Computed values

Formula	Symmetry	System	Theory	Remark	Result	measured
ordered InP<sub>0.5</sub>Sb<sub>0.5</sub>	No. 1	germanium on the antimony site (Ge<sub>Sb</sub>) (site 2 of 2), 1 out of 9	DFT (r2SCAN)	doubtful	substitutional energy 0.99 eV	-
Ag1 As1 Ca1 O4	No. 82	(100)-oriented surface, 8.4 Å thick	hybrid DFT (HSE06)	-	ionisation energy 6.82 eV	-
Ba2TeSe	P4/mmm	-	PBEsol0	-	calculated bandgap energy 2.21 eV	-
cadmium sulfide	No. 8	-	hybrid DFT (HSE06)	-	calculated widest band gap in the vicinity of the Fermi level 2.164 eV; calculated HOMO-LUMO gap 2.164 eV	CdS (phase not stated): band gap 2.42 eV (direct, bulk)
Au3 Ca2 Y2	No. 166	(0001)-oriented surface, 16.3 Å thick	DFT (r2SCAN)	-	DOS near E<sub>F</sub> (about ±0.2 eV) 0.760 states/eV per atom	-
Bi1 Se4 Te1	No. 2	-	DFT-LDA	-	V/N 26.2 A^3/atom	-
Cd4Zn4Se7Te	P3m1	-	DFT (r2SCAN)	-	calculated widest band gap in the vicinity of the Fermi level 0.302 eV; calculated HOMO-LUMO gap 0.302 eV	-
KRbMnF5	Pmmm	-	LDA+U	-	highest spin magnetic moment among all atomic sites 3.730 μ_B; maximum phonon frequency at Γ (simulation cell) 592.6 cm^-1	-